When SrBi2S4 in Cmcm, orthorhombic is calculated with r²SCAN+rVV10, the formation energy is -1.03 eV/atom.

When Pt7ZnBi2P2 in I4/mmm is calculated with DFT (r2SCAN), the V_zz(Bi) is -15.4 ×10²¹ V/m², the EFG asymmetry parameter η at the Bi site is 0.00, the Bi NQCC (absolute value) is 157 MHz, the Bi NQR frequency ν_NQR (highest line) is 26.2 MHz, the V_zz(P) is -2.32 ×10²¹ V/m² and the EFG asymmetry parameter η at the P site is 0.00.

When Mg2HfVO6 in P1, triclinic is calculated with r²SCAN+U, the hole effective mass at 5° from [10−1] is 2.6 m_0, the hole mass m_h at 16° off the b-axis is 15 m_0 and the hole effective mass at 16° from [1−11] is 43 m_0.

When W2MnFe3 in P63/mmc, hexagonal is calculated with DFT (r2SCAN), the V_zz(W) is -6.49 ×10²¹ V/m², the EFG asymmetry parameter η at the W site is 0.00, the V_zz(Mn) is -1.54 ×10²¹ V/m², the EFG asymmetry parameter η at the Mn site is 0.00, the Mn NQCC (absolute value) is 12.3 MHz and the Mn NQR frequency ν_NQR (highest line) is 3.69 MHz.

We ran hybrid DFT (HSE06) on RaSr2Bi2 in P-3m1, trigonal and found that its computed smallest direct band-gap energy E_g,dir is 1.29 eV, its computed E_g^SOC is 0.92 eV and its computed SOC-corrected minimum direct gap is 0.92 eV.

When SrLa4Al5 in P4/mmm is calculated with DFT (r2SCAN), the wavelength at the reflectance minimum is 580 nm and the reflectivity at the dip is 57 %.

We ran DFT (r2SCAN) on LaCu9Ag2 in R-3m, rhombohedral and found that its hyperbolic bandwidth is 0.00 eV and its mean imaginary part of the interband dielectric function from 800 to 2500 nm is 52.

We ran r²SCAN+rVV10 on La3PS2 in Immm, orthorhombic (remark: metallic, and in good metals electrons carry most of the heat) and found that its ratio of bulk modulus to shear modulus is 1.79, its longitudinal elastic wave velocity (v_l) is 5.18 km/s, its transverse speed of sound is 2.93 km/s, its average sound speed v_avg is 3.26 km/s, its Debye temperature θ_D is 328 K and its amorphous limit of the lattice thermal conductivity is 0.70 W/mK.